crystal, space group, system, measured, functional, result
Cu4ICl3, P-43m, -, -, GFN1-xTB (tight binding), lowest optical phonon frequency at Γ (imaginary shown as negative) 62.93 cm⁻¹
Al2AsN, P4/mmm, -, -, PBE+D3(BJ), lowest optical phonon frequency at Γ (imaginary shown as negative) -316.2 cm⁻¹
HfZrGa, Ima2, -, -, PET-OMAD-S (machine-learned potential), lowest optical phonon frequency at Γ (imaginary shown as negative) 78.80 cm⁻¹
ordered Ge0.375Si0.625, Pmm2, +4.5% biaxial (001) strain at constant perpendicular cell length, -, GFN1-xTB (tight binding), lowest optical phonon frequency at Γ (imaginary shown as negative) 85.13 cm⁻¹
Th3Al2, P4/mbm, +3% biaxial (001) strain at constant perpendicular cell length, -, PBEsol, lowest optical phonon frequency at Γ (imaginary shown as negative) 34.97 cm⁻¹
ordered Zn0.5Cd0.5Te, P-4m2, "(001) biaxial strain, ε = +3.6%", -, LDA, lowest optical phonon frequency at Γ (imaginary shown as negative) 47.11 cm⁻¹
HfSSe, -, freestanding sheet, -, PBE, lowest optical phonon frequency at Γ (imaginary shown as negative) 107.2 cm⁻¹
orthorhombic BaCl2, -, -, "refractive index = 1.73 (α, at 589 nm)", r2SCAN, "lowest optical phonon frequency at Γ (imaginary shown as negative) 35.23 cm⁻¹; orientationally averaged electronic relative permittivity εr,∞ 3.057; directionally averaged long-wavelength refractive index 1.748"